When a free-standing ZrO2 slab (parent phase: polar orthorhombic Pca21, orientation: (011), cation layers: 8) (polar axis c, with 2 × (OH⁻ added on the positive face and H⁺ added on the negative face) per 38 Å² cell) is calculated with LDA on r²SCAN+rVV10 geometries (remark: not checked against measurements; includes the effect of the field from its faces' net charge; the bare film is only metastable; it may have no barrier to the lower form; only metastable), the reaction energy relative to the bare film per pair of charges added to the surfaces, with uptake of H2O (negative if favorable) is -2.078 eV.
We ran harmonic transition-state theory on RPBE//rev-vdW-DF2 on the surface reaction MoO2F2_ads → MoO2F_ads + F_ads on Mo(110) with 10.7 × 10¹⁴ cm⁻² of preadsorbed O (1.12 nm² cell) (remark: the layer rearranges into a higher form than its reference, and a lower one may exist; the layer has a lower arrangement that the search missed) and found that its log10(kf/s⁻¹) at 200 °C is 8.8, its log10(kf/s⁻¹) at 300 °C is 9.4 and its log10(kf/s⁻¹) at 400 °C is 9.8.
We ran HSE06 on a Ga_Sb center in zincblende gallium antimonide (F-43m) (in its lowest form at each charge) (remark: not checked against measurements) and found that its change in charged-state formation energy at EF = VBM, q = -1, hydrostatic ΔV/V = -1.5% is -42 meV, its change in charged-state formation energy at EF = VBM, q = -1, hydrostatic ΔV/V = +1.5% is 36 meV, its formation energy shift for q = -1 at EF = EV under -2% in-plane biaxial strain on (001), energetically preferred orientation is -218 meV, its formation energy shift for q = -1 at EF = EV under +2% in-plane biaxial strain on (001), energetically preferred orientation is -152 meV, its change in defect formation energy at -1% strain under uniaxial stress along [110] for charge state -1, most favorable orientation, Fermi level at the VBM is -118 meV and its change in defect formation energy at +1% strain under uniaxial stress along [110] for charge state -1, most favorable orientation, Fermi level at the VBM is -39 meV.
When the reaction GaCl3(g) → GaCl2* + Cl* (dissociative adsorption) at two atoms of one trimer (bare As and bare As) on InAs (111)B (clean, 2x2 reconstruction) (1.92 nm² cell) is calculated with r²SCAN+rVV10, the r(Ga-As), bond formed, in the product geometry is 2.43 Å and the r(Cl-As), bond formed, in the product geometry is 2.21 Å.
We ran r²SCAN+rVV10 on rs-AlN with 16.7 cation% Be and 16.7 cation% Sn (stress-free, one quasi-random Al32Be8Sn8N48 cell) and found that its Al effective coordination number is 5.8, its average length of bonds to Al is 2.036 Å, its Sn effective coordination number is 5.9, its average length of bonds to Sn is 2.134 Å, its Be effective coordination number is 3.0 and its average length of bonds to Be is 1.735 Å.
When a bilayer of ZrSSe (Se-Zr-S from the bottom) on ZrSSe (S-Zr-Se from the bottom) sliding from AbC AcB to AbC BaC stacking (sites lettered from the bottom, anions in capitals) is calculated with rev-vdW-DF2 (remark: not checked against measurements; sensitive to the choice of valence shells), the energy per unit length of a shear soliton (FK model) is 0.657 eV/nm, the Frenkel-Kontorova tensile soliton energy is 1.037 eV/nm and the width of a tensile domain wall in the Frenkel–Kontorova model is 6.63 nm.
When the band of the C-H stretch of CH bonded to two C and Ru (4 modes per cell) at the reacting site before the step C5H5* → C5H4* + H* (earlier: Cp is adsorbed alone) on uncovered (0001) face of ruthenium (1.0 nm² cell) is calculated with r²SCAN+rVV10 (remark: such values missed their lab check in r2SCAN+rVV10), the ω_harm (lowest mode of the band) is 3147 cm^-1 and the highest harmonic normal-mode frequency within the band is 3169 cm^-1.
We ran r²SCAN on HSE06 geometries on the Sr_La–Y_La center in hexagonal lanthanum oxide (P-3m1) (charge 0, spin 1/2, about C1 symmetry, nucleus: O with 1 Y at 2.24 Å, 1 Sr at 2.45 Å, 2 La at 2.45 to 2.68 Å and 1 O at 2.49 Å, 2.49 Å from the atom with the most spin) (remark: a lower, rearranged state exists; in a test radical the isotropic part was over 25% off the all-electron value) and found that its ¹⁷O isotropic hyperfine coupling constant is -61.2 MHz and its A_dip(¹⁷O) (A∥ = A_iso + 2A_dip) is -59.8 MHz.
We ran PBEsol on r²SCAN geometries on a Mg_Zr center in ZrB2 (zirconium diboride) (P6/mmm) (rich limits set by the pure elements or spontaneous vacancies, ignoring other compounds) (remark: not checked against measurements; may not be converged with the cell's size) and found that its dissolution energy of Mg from bulk Mg (Zr-rich) is 2.95 eV and its dissolution energy of Mg from bulk Mg (B-rich) is -0.29 eV.
When a C atom (in C8H21N2Sn; bonded to 3 H and N; one of 4 alike) of the adsorbed product of the step O-H* + Sn(tBu)(NMe2)3 → O-Sn(tBu)(NMe2)2* + HNMe2 on hydroxylated (0001) surface of wurtzite ZnO with 5.6 bridging OH groups per nm² (coverage 0.92 per nm²) is calculated with r²SCAN+rVV10 (remark: the slab has an unscreened polarization field; the product may have lower forms), the minimum C–H bond length is 1.09 Å, the longest C–H bond is 1.10 Å, the r(C-N) is 1.46 Å and the height h above the top non-H atom of the adsorbate-free slab is 1.2 Å.
When AlH3 adsorbed on Al/Cu-terminated θ-CuAl2(101) is calculated with rev-vdW-DF2 (remark: this method missed its lab check on binding energies), the free energy of adsorption with harmonic vibrational contributions at 200 °C and 10 Pa is -0.37 eV, the free energy of adsorption with harmonic vibrational contributions at 300 °C and 10 Pa is -0.13 eV and the free energy of adsorption with harmonic vibrational contributions at 400 °C and 10 Pa is 0.11 eV.
We ran ωB97M-V/SMD//B3LYP-D4 on the aqueous cleavage of the Hf-O bond of Hf(OH)3-OHf(OH)3 (a cluster model of HfO2) by HF (4 further explicit waters, etchant at 1 mol/L, a path on which the metal first binds the new group) (remark: this method missed its lab check; includes the metal's uptake of water; the metal may hold too few waters; forms with a further bridge, which can be much lower, were left out) and found that its complexation free energy at 25 °C (reactant complex minus separated reactants) is -121.2 kJ/mol, its ΔG_TS1 relative to the sum of the isolated reactants (Hf–F bond making, T = 25 °C) is -81.6 kJ/mol, its G(first intermediate) − G(separated reactants) at 25 °C (intermediate with the bond intact and a new non-water group on the metal) is -163.2 kJ/mol, its Gibbs energy ΔG at 25 °C of transition state 2 (2 hydrogen transfers) referenced to infinitely separated reactants is -107.8 kJ/mol, its free energy of intermediate 2, with the bond unbroken and a new non-aqua ligand on the metal centre, relative to the isolated reactants at 25 °C is -111.4 kJ/mol and its Gibbs energy ΔG of the Hf–O bond-breaking transition state TS3 at 25 °C referenced to infinitely separated reactants is -108.7 kJ/mol.
When a 5-atom Re cluster on bare cubic TaN(100), distorted (lowest form found, unreacted with the surface) is calculated with PBEsol (remark: the same calculation in r2SCAN+rVV10 missed its lab check; rests on an intact structure that is metastable against reacting with the surface; a soft, vacancy-free slab, unlike the real crystal), the per-atom dissociation energy of the supported cluster into isolated adatoms is 1.78 eV, the dissociation energy for loss of one atom as an isolated adatom is 2.88 eV, the E_f/atom, referenced to the bulk metal is 2.02 eV, the mean adsorption energy per atom relative to free atoms (positive = exothermic) is 6.77 eV and the energy cost of dividing into two surface-bound clusters with 3 and 2 atoms is 3.73 eV.
When a Si vacancy near the interface between SiO2 and relaxed Si0.5Ge0.5(001) (0.8 Å into the Si0.5Ge0.5 from interface 2, at a site bonded to 1 Ge + 2 O + 1 Si, Fermi level at the VBM of Si0.5Ge0.5, against Si) is calculated with HSE06 (remark: one site in one model; includes a wider rearrangement of the stack; not checked against measurements), the ΔEf, charge state +2 is 3.21 eV and the ΔEf, charge state +1 is 2.91 eV.
We ran RPBE-D3//r²SCAN+rVV10 on B2H6 adsorbed on chlorinated rutile TiO2(110), with 2.6 terminal Cl and 2.6 bridging Cl per nm² (coverage 0.87 per nm², reacted: split into B2H5 (on O) and H (on O), 1 B-H bond opened) (remark: not checked against measurements; depends on the slab's thickness; other products may be lower) and found that its adsorption energy of the reacted state relative to the gas-phase molecule (negative if exothermic) is -1.23 eV.
We ran PBEsol on HSE06 geometries on S on N's site next to Sc on Al's site in wurtzite AlN (P63mc) (charge 0, spin 1/2, about Cs symmetry, nucleus: Al with 4 N at 1.84 to 1.91 Å, 3.1 Å from the atom with the most spin, mean of 2 alike) (remark: the isotropic part lacks core polarization) and found that its ²⁷Al isotropic hyperfine coupling constant is 4.71 MHz and its ²⁷Al dipolar hyperfine coupling b (A∥ = a_iso + 2b) is 2.28 MHz.
When wurtzite Al0.75Sc0.25N alloyed with Ca and Ti at 8.33% and 8.33% of the cation sites, respectively (stress-free, one quasi-random Al28Sc12Ti4Ca4N48 cell, lowest unconstrained path found for polarization reversal in 48 formula units) is calculated with r2SCAN (remark: not checked against measurements), the switching barrier Eb is 59.2 meV per formula unit.
We ran ωB97M-V/C-PCM//B3LYP-D4 on Si-Si scission by HF(aq) (Si model cluster: SiF3-SiH(SiH3)2) (3 further explicit waters, etchant at 1 mol/L, associative path) (remark: this method missed its lab check) and found that its complexation free energy at 25 °C (reactant complex minus separated reactants) is 29.8 kJ/mol, its G(TS1) − G(separated reactants) for Si–F bond formation with H transfer at 25 °C is 39.2 kJ/mol, its G_rel of the 1st intermediate (adduct, T = 25 °C, referenced to separated reactants) is 18.7 kJ/mol, its Gibbs free energy ΔG at 25 °C of the second transition state, in which the Si–Si bond breaks, referenced to infinitely separated reactants is 95.7 kJ/mol, its Gibbs free energy change at 25 °C from the separated reactants to the second intermediate, with the bond broken and a new group bonded to the central atom is 85.4 kJ/mol and its G(product complex) − G(separated reactants) at 25 °C is -71.1 kJ/mol.
We ran HSE06 on the S_O–Na_i center in α-quartz silica (charge 0, spin 1/2, about C1 symmetry, nucleus: Si with 3 O at 1.69 to 1.73 Å and 1 S at 2.24 Å, with the most spin) (remark: the isotropic part lacks core polarization) and found that its isotropic part of the ²⁹Si hyperfine tensor is -1335 MHz and its anisotropic ²⁹Si hyperfine constant b (A∥ = a + 2b) is -44.1 MHz.
We ran HSE06 on r²SCAN geometries on an O atom (bonded to 1 Ga and 3 Zn; 3.04 Å from the defect) at an O vacancy holding two H (charge 0; as two H on metals; the missing O was bonded to 1 In, 1 Ga and 1 Zn; nearest metals Ga at 1.7 Å, Zn at 2.1 Å, In at 2.2 Å, Zn at 3.4 Å and Ga at 3.5 Å) in amorphous phase of In-Ga-Zn-O with 2:1:2 cation stoichiometry (remark: such values missed their lab check; a learned potential made the glass) and found that its ¹⁷O QCC (C_Q) is 3.04 MHz.
We ran HISS on the P_Si–O_i center in beta-silicon nitride (P63/m) (net spin 0 μB at charge +1 and 1 μB at charge 0, in a metastable form at charge 0) (remark: the pair isn't bound at some charges; such values missed their lab check) and found that its photoluminescence linewidth at 0 K for recombination of a valence-band hole with the defect in charge state 0 is 0.85 eV.
We ran TASK on Ga_Si near the Si3N4/Al0.25Ga0.75N polar-face interfaces (5.6 Å into the amorphous Si3N4 from interface 1, the metal face, (0001), of Al0.25Ga0.75N against Si3N4, at a site bonded to 4 N) (remark: one site in one model; shallow levels aren't counted; includes a wider rearrangement of the stack) and found that its lowest-energy charge state with the Fermi level at the Al0.25Ga0.75N valence band edge is 1 e and its stable charge q at the Al0.25Ga0.75N conduction-band edge Fermi level position is -1 e.
We ran PBE0-D3(BJ)/SMD//B3LYP-D4 on the aqueous cleavage of the Ge-Ge bond of Ge(GeH3)(OH)2-GeH3 (a cluster model of germanium) by F⁻ (6 further explicit waters, etchant at 1 mol/L, associative path) (remark: this method missed its lab check) and found that its G(product complex) − G(separated reactants) at 25 °C is 43.0 kJ/mol.
When an In atom (bonded to 6 O; 3.16 Å from the defect) at interstitial H (charge -1; as H on metal; nearest metals Ga at 1.6 Å, Zn at 1.8 Å, Ga at 3.1 Å, In at 3.2 Å and Ga at 3.3 Å) in amorphous In-Ga-Zn oxide (In:Ga:Zn = 1:3:2) is calculated with r2SCAN (remark: such values missed their lab check, which had only other elements; a learned potential made the glass; usually not the lowest form at this charge), the nuclear quadrupole interaction constant C_Q(¹¹⁵In) is -352 MHz and the quadrupolar asymmetry parameter ηQ is 0.40.
We ran RPBE//rev-vdW-DF2 on SiHCl3 on Si-terminated C54 TiSi2(111) with a preadsorbed fluorine density of 13.2 × 10¹⁴ atoms/cm² (1.36 nm² cell) (remark: the same calculation in rev-vdW-DF2 missed its lab check on clean surfaces; the surface itself rearranges; the layer rearranges into a lower form than its reference; a pose with a barely broken bond is lower; an adsorbed state may be short-lived; the search may have missed a lower arrangement of the layer; may include a further rebuilding of the surface; the layer is metastable) and found that its adsorption energy penalty vs. the clean surface (positive = weaker binding) is 0.02 eV.
When a Ga atom (bonded to 4 O; 2.87 Å from the defect) at an O vacancy holding one H (charge +1; as H on metal; the missing O was bonded to 1 Ga and 3 Zn; nearest metals Zn at 1.7 Å, Zn at 2.1 Å, Ga at 2.7 Å, Zn at 2.7 Å and Ga at 3.5 Å) in amorphous phase of In-Ga-Zn-O with 1:3:6 cation stoichiometry is calculated with r2SCAN (remark: not checked against measurements; a learned potential made the glass; without the cell's charged background, about 0.2 eV higher per unit of positive charge; with the core hole its sign may differ), the initial-state Ga 1s core-level shift (CLS) from the mean Ga binding energy in the defect-free film is -0.06 eV and the Ga 1s BE shift (initial state only, same atom, defective minus pristine) is -0.01 eV.
When interstitial H (charge +1; 1.9 Å into the amorphous HfO2 from the interface; nearest its centre are H at 0.0 Å, O at 1.0 Å and O at 1.9 Å) in a stack of a-HfO2/a-Al2O3 stack is calculated with PBEsol on HSE06 geometries (remark: atoms' shifts narrowly missed their lab check; one small model of the interface; includes a wider rearrangement of the stack), the change in initial-state O 1s binding energy caused by the defect at one atom 1.0 Å from its centre is 0.79 eV, the change in initial-state O 1s binding energy caused by the defect at one atom 1.9 Å from its centre is 0.33 eV, the change in initial-state O 1s binding energy caused by the defect at one atom 2.5 Å from its centre is -0.25 eV, the defect-induced initial-state Hf 4f binding-energy shift for one atom 2.7 Å from the defect center (lower-valued of 2 site types at that distance) is 0.17 eV, the defect-induced Hf 4f core-level binding energy shift (initial-state approximation, single atom at 2.7 Å from the defect centre, higher-valued of 2 groups there) is 0.48 eV and the defect-induced initial-state O 1s binding-energy shift for one atom 2.8 Å from the defect center (lower-valued of 2 site types at that distance) is -0.27 eV.
We ran rev-vdW-DF2//r²SCAN+rVV10 on GaN(10-10) with 2.0 × 10¹⁴ OH cm⁻² replaced by F, starting from one OH per top Ga and one H per top N (0.99 nm² cell) and found that its shift of the vacuum level from the unmodified surface, relative to the potential deep in the slab is 0.45 eV.
When thermal ALD of Cu on Cu(111) from [Cu(N,N'-diisopropylacetamidinate)]2, then HCOOH (doses: 10 Pa for 2 s then 100 Pa for 10 s, with 5 s purges, iPr-amd: N,N'-diisopropylacetamidinate) is calculated with a mean-field microkinetic model on rev-vdW-DF2 (worse than guessing on published processes) (remark: this model missed its lab check; the precursor already loosens a ligand as it lands; the model has no sink for the precursor's carbon, so any that stays limits growth), the onset temperature of the ALD window in a scan from 50 to 400 °C is 50 °C.
When a H_i center in ZnInGaO4 (indium gallium zinc oxide) (R3m) (ordered model, charge +1, no free-carrier scattering, 1e20 defects/cm³) is calculated with HSE06 (partly with r²SCAN force constants) + T-matrix and Boltzmann transport (remark: the same calculation in r2SCAN missed its lab check on dopants that give free carriers; the defect's scattering is probably a little low; the real, disordered material conducts heat much less well; rough, as an atom is too loosely held to be harmonic), the average rate of phonon scattering by defects at 1.5 THz from bond-stiffness changes alone is 11 ns⁻¹.
We ran r²SCAN-D4/SMD//B3LYP-D4 on rupture of the silicon–oxygen bond of the low-k organosilicate model compound Si(CH3)(OH)2-OSiH3 by the OH⁻ anion in an aqueous medium (4 further explicit waters, etchant at 1 mol/L, associative path) (remark: this method missed its lab check; the change with temperature is unreliable) and found that its log10 of the Eyring rate constant per bond (s⁻¹) at 80 °C and 1 M etchant is 3.0.
We ran r2SCAN on interstitial H in zinc-blende CdTe (F-43m) (net spin 1 μB at charge 0 and 0 μB at charge -1) (remark: one charge is never the lowest (negative U); one vibration describes it poorly; such values missed their lab check) and found that its effective mode energy in charge state 0, one-dimensional 0/-1 configuration coordinate is 12 meV and its effective mode energy in charge state -1, one-dimensional 0/-1 configuration coordinate is 14 meV.